Simulation summary

aluminum- and scandium-doped Pca2_1 Hf0.5Zr0.5O2 with the two dopants on 3.12% and 3.12% of the cation sites respectively and 1.56% of the O sites vacant for charge compensation, zero stress, single Hf15Zr15AlScO63 SQS cell, homogeneous polarization switching with polar and spacer layers interchanged | DFT-r2SCAN (remark: not checked against measurements) | energy of the switched state relative to the initial state, with the dopant sites unchanged: 20.6 meV per formula unit | spontaneous polarisation along c, taken as half the switched charge: 44.5 μC/cm2
polar orthorhombic (Pca21) HfO2 with In on 6.25% of the cation sites and compensating vacancies on 1.56% of the O sites, ε = +2% (biaxial), (001) film, Hf30In2O63 SQS supercell, uniform P reversal, spacer and polar layers trading places | r2SCAN+rVV10 (remark: not checked against measurements) | energy of the switched state relative to the initial state, with the dopant sites unchanged: 2.3 meV per formula unit | spontaneous polarisation along c, taken as half the switched charge: 43.8 μC/cm2
polar orthorhombic (Pca21) ZrO2 with Ca on 6.25% of the cation sites and Ta on 12.5% of the cation sites, stress-free, one quasi-random Zr26Ta4Ca2O64 cell, uniform polarization reversal with the polar and spacer layers swapping roles | r2SCAN+rVV10 (remark: not checked against measurements) | energy of the switched state relative to the initial state, with the dopant sites unchanged: 4.3 meV per formula unit | spontaneous polarisation along c, taken as half the switched charge: 51.7 μC/cm2
HfO2 (polar orthorhombic, No. 29) doped with Ca and Nb on 3.12% and 6.25% of the cation sites respectively, zero stress, single Hf29Nb2CaO64 SQS cell, homogeneous polarization switching with polar and spacer layers interchanged | DFT-r2SCAN (remark: not checked against measurements) | energy of the switched state relative to the initial state, with the dopant sites unchanged: -0.8 meV per formula unit | spontaneous polarisation along c, taken as half the switched charge: 52.3 μC/cm2